Computed values

PBE0-D3(BJ)//ωB97X-D3(BJ) gives the Cl-loss channel forming MnCl<sub>2</sub>⁻ in DEA to gaseous MnCl<sub>3</sub> (remark: not checked against measurements) a 0 K thermochemical threshold energy of 0.41 eV.
ωB97M-V//ωB97X-D3(BJ) predicts that the gas-phase dissociative ionization e⁻ + SnMeI3 → SnMeI2⁺ + I + 2 e⁻ (remark: not checked against measurements) has a 0 K thermochemical threshold energy of 9.76 eV.
ωB97M-V//ωB97X-D3(BJ) predicts that the gas-phase dissociative ionization e⁻ + RuCpCl(CO)2 → RuCp(CO)2 + Cl⁺ + 2 e⁻ (remark: not checked against measurements) has a 0 K thermochemical threshold energy of 16.36 eV.
r2SCAN-D4//ωB97X-D3(BJ) gives the I-loss channel forming CClBr⁻ in DEA to gaseous CClBrI (remark: not checked against measurements) a 0 K thermochemical threshold energy of -0.11 eV.